When Ce2TaPO8 (Cm) is calculated with SevenNet-l3i5 (machine-learned potential), the enthalpy of formation is -2.76 eV atom⁻¹.
We ran DFT-PBEsol on Ag₄InGe (P6̄m2, hexagonal) (remark: doubtful: it includes the strain energy of another functional's geometry) and found that its enthalpy of formation is 0.09 eV atom⁻¹.
We ran DFT-PBE on anatase-type ZrO₂ and found that its enthalpy of formation is -3.45 eV atom⁻¹. When ZrO2 (monoclinic, P21/c) is measured, the formation enthalpy is -262.3 kcal/mol, or -3.791 eV/atom (298 K).
We ran LAK on CsRbPt3S4 (Cmcm) (remark: doubtful: it includes the strain energy of another functional's geometry) and found that its enthalpy of formation is -0.97 eV atom⁻¹.
When WTe₂ (R3m, rhombohedral) is calculated with DFT (LDA) (remark: doubtful: it includes the strain energy of another functional's geometry), the enthalpy of formation is -0.01 eV atom⁻¹. In the lab, WTe2 (Pmn21) shows a formation enthalpy of -38 kJ/mol (single crystal, 298.15 K, fluorine combustion calorimetry).
When FePSe₃ (R3̄, rhombohedral) is calculated with SevenNet-l3i5 (machine-learned potential) (remark: doubtful: it includes the strain energy of another functional's geometry), the enthalpy of formation is -0.13 eV atom⁻¹.
We ran SCAN on CoNi₃Si₈ (Cmmm, orthorhombic) (remark: doubtful: it includes the strain energy of another functional's geometry) and found that its enthalpy of formation is -0.39 eV atom⁻¹.
When AuCuIn₈ (C222, orthorhombic) is calculated with PET-OMat-S (machine-learned potential), the enthalpy of formation is -0.05 eV atom⁻¹.
We ran PBE+U on KBiV₂O₆ (P4mm, tetragonal) and found that its enthalpy of formation is -2.25 eV atom⁻¹.
We ran DFT-PBE on Y2Fe3GeSi (Pmma) and found that its enthalpy of formation is -0.47 eV atom⁻¹.
We ran PBE+D3(BJ) on GaAl₅Sb₆ (P3m1, trigonal) (remark: doubtful: it includes the strain energy of another functional's geometry) and found that its enthalpy of formation is -0.09 eV atom⁻¹.
We ran DFT (r2SCAN) on GeZrO3 (Pnma) (remark: doubtful: it includes the strain energy of another functional's geometry) and found that its enthalpy of formation is -2.53 eV atom⁻¹.
We ran MACE-MPA-0 (machine-learned potential) on GaAl₂AsSb₂ (Cm, monoclinic) and found that its enthalpy of formation is -0.24 eV atom⁻¹.
We ran DFT (LDA) on Pb₄Cd₂Se₄TeS (Amm2, orthorhombic) (remark: doubtful: it includes the strain energy of another functional's geometry) and found that its enthalpy of formation is -0.42 eV atom⁻¹.
When Ga₂AlPAs₂ (P3m1, trigonal) is calculated with DFT (LDA), the enthalpy of formation is -0.42 eV atom⁻¹.
When Mg₃O₂S (P3̄m1, trigonal) is calculated with DFT-PBE, the enthalpy of formation is -2.09 eV atom⁻¹.
We ran revTPSS on ScBiFe₂O₆ (R3, rhombohedral) (remark: doubtful: it includes the strain energy of another functional's geometry) and found that its enthalpy of formation is -1.79 eV atom⁻¹.
When TiGe (P63/mmc) is calculated with PET-MAD-S 1.6 (machine-learned potential), the enthalpy of formation is -0.46 eV atom⁻¹.
We ran PET-MAD-S 1.6+D3(BJ) (machine-learned potential) on Zn₂PI (R3m, rhombohedral) and found that its enthalpy of formation is -0.46 eV atom⁻¹.
We ran WC on Mg6AuCu (P4/mmm) (remark: doubtful: it includes the strain energy of another functional's geometry) and found that its enthalpy of formation is -0.16 eV atom⁻¹.
When B2NP (R3m) is calculated with DFT (LDA), the enthalpy of formation is -0.49 eV atom⁻¹.
We ran PBE+D3 on In₄TeSe₂S (P3m1, trigonal) and found that its enthalpy of formation is -0.51 eV atom⁻¹.
When In2PSb (R3m) is calculated with revPBE+D3(BJ), the enthalpy of formation is -0.04 eV atom⁻¹.
When ZnSnH₆ (Imma, orthorhombic) is calculated with DFT-PBEsol (remark: doubtful: it includes the strain energy of another functional's geometry), the enthalpy of formation is 0.23 eV atom⁻¹.